Calculated properties

Calculations on the dissociation of adsorbed CH3N(CH2)CH3 into adsorbed CH3N(CH2)CH2 and H on Mo(110) with RPBE//rev-vdW-DF2 yield an energy barrier for the surface reaction from the adsorbed initial state of 0.73 eV.
Calculations on *AlClF2 → *AlF2 + *Cl on the Al/Ir-terminated IrAl(110) facet with RPBE//rev-vdW-DF2 (remark: an earlier saddle may be higher) yield an energy barrier for the surface reaction from the adsorbed initial state of 0.56 eV and an apparent activation barrier, referenced to the gas-phase reactant of -0.92 eV.
With RPBE//rev-vdW-DF2, we obtain for the reaction TiF2* → TiF* + F* on Si/Ti-terminated C54-TiSi2(131) (axes a < b < c) (remark: the saddle has no imaginary mode on a rigid slab; the surface itself rearranges) an energy barrier for the surface reaction from the adsorbed initial state of 1.21 eV.
With RPBE//rev-vdW-DF2, we obtain for the reaction Al(CH3)2ClF* → Al(CH3)ClF* + CH3* on Al-terminated Al3Ta(110) an energy barrier for the surface reaction from the adsorbed initial state of 1.14 eV.
Calculations on splitting of CH3N(CH)CHCHNCH3* into CH3NCHCH* + CH3NCH* on the mixed cobalt/silicon-terminated CoSi(100) surface with r2SCAN+rVV10//rev-vdW-DF2 (remark: the same calculation in rev-vdW-DF2 missed its lab check; the slab's lower magnetic state isn't used) yield an energy barrier for the surface reaction from the adsorbed initial state of 1.13 eV.
With RPBE//rev-vdW-DF2, we obtain for *CH3CH(CH3)NH → *CH3CH(CH3)N + *H on the Ni/Si-terminated NiSi(111) facet an energy barrier for the surface reaction from the adsorbed initial state of 0.95 eV.
Calculations on the reaction CHCHCHCHCO* → CCHCHCHCO* + H* on Rh(111) with rev-vdW-DF2 (remark: this method missed its lab check) yield an energy barrier for the surface reaction from the adsorbed initial state of 0.60 eV.
Calculations on the reaction Ni(CH2CHCH2)(Cp)* → Ni(cyclo[CCHCHCHCH])(CH2CHCH2)* + H* on Al/Ni-terminated NiAl(110) precovered with 2.1 CH2CHCH2 per nm² (surface cell area 0.94 nm²) with rev-vdW-DF2 (remark: this method missed its lab check on clean surfaces' barriers) yield an energy barrier for the surface reaction from the adsorbed initial state of 1.19 eV, an apparent activation barrier, referenced to the gas-phase reactant of 0.48 eV and an E_TS(covered) − E_TS(clean), both relative to the gas phase of 0.29 eV.
Calculations on the reaction N2H4* → 2 NH2* on Mo/N-terminated β-Mo2N(001) with optB88-vdW//rev-vdW-DF2 (remark: the same calculation in rev-vdW-DF2 missed its lab check) yield an energy barrier for the surface reaction from the adsorbed initial state of 0.21 eV and an apparent activation barrier, referenced to the gas-phase reactant of -1.58 eV.
Calculations on CH3CH* → CH3C* + H* on the Al-terminated θ-CuAl2(001) surface with optB88-vdW//rev-vdW-DF2 (remark: the same calculation in rev-vdW-DF2 missed its lab check; the surface itself rearranges) yield an energy barrier for the surface reaction from the adsorbed initial state of 1.34 eV.
With rev-vdW-DF2, we obtain for cyclo[C(CH2CH3)CH2CH2CH2CHCH]* → cyclo[C(CH2CH3)CH2CH2CHCHCH]* + H* on Ru(10-15) (remark: this method missed its lab check) an energy barrier for the surface reaction from the adsorbed initial state of 0.35 eV.
Calculations on the reaction Ir(cyclo[CH2CHCHCHCHCH])(MeCp)* → Ir(MeCp)* + cyclo[CH2CHCHCHCHCH]* on Ir(111) with optB88-vdW//rev-vdW-DF2 (remark: the same calculation in rev-vdW-DF2 missed its lab check; the barrier may be far too high, as the path may not begin at the reactant's lowest pose) yield an energy barrier for the surface reaction from the adsorbed initial state of 0.63 eV.
With RPBE//rev-vdW-DF2, we obtain for splitting of CH2CH* into CH2* + CH* on the mixed aluminum/scandium-terminated Al3Sc(111) surface an energy barrier for the surface reaction from the adsorbed initial state of 0.98 eV.
Calculations on MoOI* dissociation to MoO* and I* on Mo/Si-terminated t-MoSi2(110) with optB88-vdW//rev-vdW-DF2 (remark: the same calculation in rev-vdW-DF2 missed its lab check; the saddle has no imaginary mode on a rigid slab) yield an energy barrier for the surface reaction from the adsorbed initial state of 1.49 eV.
With rev-vdW-DF2, we obtain for the elementary step CHCHCHC* + * → CCHCHC* + H* on NbSi2(10-12) with Si termination (remark: this method missed its lab check) an energy barrier for the surface reaction from the adsorbed initial state of 0.81 eV.
With RPBE//rev-vdW-DF2, we obtain for breakdown of CCCC already adsorbed on Si-terminated TaSi2(10-12) into CCC* and adsorbed C (remark: the surface itself rearranges) an energy barrier for the surface reaction from the adsorbed initial state of 1.70 eV.